Calculated properties

| compound | system | method | remark | isotropic hf interaction constant a of ⁶⁹Ga [MHz] | b(⁶⁹Ga) (axial hf term, A∥ = a + 2b) [MHz] |
|---|---|---|---|---|---|
| wurtzite gallium(III) nitride | vacancy on the Ga sublattice, charge 0, spin 3/2, about C3v symmetry, nucleus: Ga with 4 N at 1.95 to 1.96 Å, 3.56 Å from the atom with the most spin, mean of 3 alike | DD-PBE0 on HSE06 geometries | the isotropic part lacks core polarization | -2.52 | 0.17 |